DFT results

Compound  Symmetry  System  Method  Result
Cr<sub>3</sub>TeO<sub>8</sub>  P6<sub>3</sub>mc, no. 186  -  r2SCAN+U  EFG tensor eigenvalue V<sub>zz</sub> for Cr -4.80 ×10²¹ V/m²; Cr quadrupolar asymmetry parameter η<sub>Q</sub> 0.72; abs(C<sub>Q</sub>) for Cr 17.4 MHz; highest Cr NQR frequency 9.41 MHz; EFG tensor eigenvalue V<sub>zz</sub> for Te -4.59 ×10²¹ V/m²; Te quadrupolar asymmetry parameter η<sub>Q</sub> 0.00
In<sub>2</sub>CrZr<sub>2</sub>S<sub>6</sub>  C2/m, no. 12  -  r2SCAN meta-GGA  magnetic moment per atom 0.00 μB/atom
Sr<sub>2</sub>Pd<sub>4</sub>Ga<sub>3</sub>  Cmce, no. 64  -  r2SCAN meta-GGA  bare Drude plasma energy 3.47 eV; smallest principal Drude plasma energy ħω_p 2.98 eV; lowest plasmon energy 12.60 eV; localised surface plasmon Q factor (−ε<sub>1</sub>/ε<sub>2</sub>) for 633 nm light 0.47; solar absorptance at zero transmittance 37 %; luminous transmittance T<sub>lum</sub> for a 10 nm thin film 36 %
Zr<sub>3</sub>CoRu<sub>2</sub>  P4/mmm, no. 123  99Ru Mössbauer spectrum  r2SCAN meta-GGA  Ru isomer shift relative to Ru metal -0.01 mm/s; e²qQ for Ru 0.02 mm/s; EFG tensor eigenvalue V<sub>zz</sub> for Ru 0.29 ×10²¹ V/m²; Ru quadrupolar asymmetry parameter η<sub>Q</sub> 0.00